DFT results

1. gas-phase dissociative ionization e⁻ + ZnMe(OMe) → ZnMe + OCH3⁺ (rearranged) + 2 e⁻: r2SCAN-D4//ωB97X-D3(BJ) (remark: not checked against measurements) thermochemical threshold at 0 K 10.95 eV
2. gas-phase DI channel e⁻ + CF2Br2 → 2e⁻ + CFBr2⁺ + F: r2SCAN-D4//ωB97X-D3(BJ) thermochemical threshold at 0 K 12.74 eV
3. electron-impact polar dissociation of SrO gas to O⁻ + Sr⁺: CCSD(T)//ωB97X-D3(BJ) (remark: not checked against measurements) thermochemical threshold at 0 K 8.40 eV
4. Cl⁻ + CFI2⁺ ion-pair channel of gas-phase CFClI2 under electron impact: ωB97M-V//ωB97X-D3(BJ) (remark: not checked against measurements) thermochemical threshold at 0 K 7.24 eV
5. gas-phase electron-impact dissociative ionization e + InH2(NH2) → InH2⁺ + NH2 + 2e: CCSD(T)//ωB97X-D3(BJ) (remark: not checked against measurements) thermochemical threshold at 0 K 10.00 eV
6. the gas-phase dissociative ionization e⁻ + Hf(NMe2)3(OEt) → Hf(NMe2)3 + OEt⁺ (rearranged) + 2 e⁻: ωB97M-V//ωB97X-D3(BJ) (remark: not checked against measurements) thermochemical threshold at 0 K 11.57 eV
7. the gas-phase dissociative ionization e⁻ + CF3CH2CH3 → CF3CH2 + CH3⁺ + 2 e⁻, parent molecule: 1,1,1-trifluoropropane: r2SCAN-D4//ωB97X-D3(BJ) thermochemical threshold at 0 K 13.75 eV
8. gas-phase ion-pair formation e⁻ + InMe2(nPr) → InMe(nPr)⁺ + CH3⁻ + e⁻: CCSD(T)//ωB97X-D3(BJ) (remark: not checked against measurements) thermochemical threshold at 0 K 8.34 eV
9. gas-phase dissociative electron attachment e⁻ + SnCp → Sn + Cp⁻: B2GP-PLYP-D3(BJ)//ωB97X-D3(BJ) (remark: not checked against measurements; an atom's spin-orbit lowering may be too small) thermochemical threshold at 0 K 0.69 eV
10. gas-phase dissociative ionization e⁻ + GeCl3(OEt) → GeCl2(OEt) + Cl⁺ + 2 e⁻: B2GP-PLYP-D3(BJ)//ωB97X-D3(BJ) (remark: not checked against measurements) thermochemical threshold at 0 K 16.76 eV
11. polar dissociation of an isolated Co(CO)(NO)(PF3) molecule to Co(CO)(NO)⁺ and PF3⁻ by electron impact: r2SCAN-D4//ωB97X-D3(BJ) (remark: not checked against measurements) thermochemical threshold at 0 K 9.64 eV
12. the gas-phase dissociative electron attachment e⁻ + BMeI2 → BMeI + I⁻: ωB97M-V//ωB97X-D3(BJ) (remark: not checked against measurements) thermochemical threshold at 0 K 0.57 eV
13. reaction ReO2Br(g) + e⁻ → ReOBr(g) + O⁻(g): ωB97M-V//ωB97X-D3(BJ) (remark: not checked against measurements) thermochemical threshold at 0 K 5.14 eV
14. gas-phase dissociative electron attachment e⁻ + Si(CH2Ph)(OMe)3 → Si(OMe)3⁻ + CH2Ph: ωB97M-V//ωB97X-D3(BJ) (remark: not checked against measurements) thermochemical threshold at 0 K 2.21 eV
15. gas-phase DI channel e⁻ + TaF3(NH2) → 2e⁻ + TaF2(NH2)⁺ + F: r2SCAN-D4//ωB97X-D3(BJ) (remark: not checked against measurements) thermochemical threshold at 0 K 12.92 eV
16. gas-phase dissociative ionization e⁻ + TiCpF2 → TiCpF + F⁺ + 2 e⁻: r2SCAN-D4//ωB97X-D3(BJ) (remark: not checked against measurements) thermochemical threshold at 0 K 23.79 eV
17. electron-capture-induced dissociation of vapor-phase Mo(C2H4) into C2H4 and Mo⁻: r2SCAN-D4//ωB97X-D3(BJ) (remark: not checked against measurements) thermochemical threshold at 0 K 0.56 eV
18. gas-phase DI channel e⁻ + CF3CHFCHF2 → 2e⁻ + CF3CHFCHF⁺ + F, parent molecule: 1,1,1,2,3,3-hexafluoropropane: r2SCAN-D4//ωB97X-D3(BJ) thermochemical threshold at 0 K 13.83 eV
19. gas-phase dissociative electron attachment e⁻ + HfCp2H → HfCp2⁻ + H: PBE0-D3(BJ)//ωB97X-D3(BJ) (remark: not checked against measurements) thermochemical threshold at 0 K 2.93 eV
20. polar dissociation of an isolated Ta(GeH3)Cl4 molecule to TaCl4⁺ and GeH3⁻ by electron impact: ωB97M-V//ωB97X-D3(BJ) (remark: not checked against measurements) thermochemical threshold at 0 K 7.32 eV
21. gas-phase dissociative electron attachment e⁻ + Ru(acac)(cod) → Ru(acac)⁻ + cod, acac: acetylacetonato, cod: 1,5-cyclooctadiene: B2GP-PLYP-D3(BJ)//ωB97X-D3(BJ) (remark: not checked against measurements) thermochemical threshold at 0 K 3.54 eV
22. the gas-phase dissociative electron attachment e⁻ + AlMe2(OEt) → AlMe2⁻ + OEt: ωB97M-V//ωB97X-D3(BJ) (remark: not checked against measurements; a structure keeps a stray imaginary mode) thermochemical threshold at 0 K 4.09 eV
23. the gas-phase dissociative ionization e⁻ + SiCl2(NMe2) → SiCl2⁺ + NMe2 + 2 e⁻: PBE0-D3(BJ)//ωB97X-D3(BJ) (remark: not checked against measurements) thermochemical threshold at 0 K 11.78 eV
24. process SnFCl(g) + e⁻ → SnF(g) + Cl⁺(g) + 2e⁻: PBE0-D3(BJ)//ωB97X-D3(BJ) (remark: not checked against measurements) thermochemical threshold at 0 K 17.00 eV
25. gas-phase ion-pair formation e⁻ + n-C6H14 → nPr⁺ (rearranged) + nPr⁻ + e⁻, parent molecule: hexane: ωB97M-V//ωB97X-D3(BJ) (remark: not checked against measurements) thermochemical threshold at 0 K 10.89 eV
26. gas-phase dissociative electron attachment e⁻ + InMe2(iBu) → InMe2 + iBu⁻: B2GP-PLYP-D3(BJ)//ωB97X-D3(BJ) (remark: not checked against measurements) thermochemical threshold at 0 K 2.57 eV
27. gas-phase dissociative ionization e⁻ + AlCpCl → AlCp + Cl⁺ + 2 e⁻: r2SCAN-D4//ωB97X-D3(BJ) (remark: not checked against measurements) thermochemical threshold at 0 K 16.10 eV
28. gas-phase dissociative ionization e⁻ + GaCl(NMe3) → GaCl + NMe3⁺ + 2 e⁻: B2GP-PLYP-D3(BJ)//ωB97X-D3(BJ) (remark: not checked against measurements) thermochemical threshold at 0 K 8.34 eV
29. ion-pair production in the gas phase (e + Mo(C2H4)(CO)2 → CO⁺ + Mo(C2H4)(CO)⁻ + e): r2SCAN-D4//ωB97X-D3(BJ) (remark: not checked against measurements; a ground state's spin is unsure) thermochemical threshold at 0 K 15.27 eV
30. process AsO2Cl(g) + e⁻ → AsOCl(g) + O⁺(g) + 2e⁻: CCSD(T)//ωB97X-D3(BJ) (remark: not checked against measurements) thermochemical threshold at 0 K 16.40 eV
31. the gas-phase dissociative ionization e⁻ + GaCl2(OtBu) → GaCl2 + OtBu⁺ (rearranged) + 2 e⁻: B2GP-PLYP-D3(BJ)//ωB97X-D3(BJ) (remark: not checked against measurements) thermochemical threshold at 0 K 9.69 eV
32. gas-phase dissociative ionization e⁻ + BCl(NMe3) → B(NMe3) + Cl⁺ + 2 e⁻: PBE0-D3(BJ)//ωB97X-D3(BJ) (remark: not checked against measurements) thermochemical threshold at 0 K 17.76 eV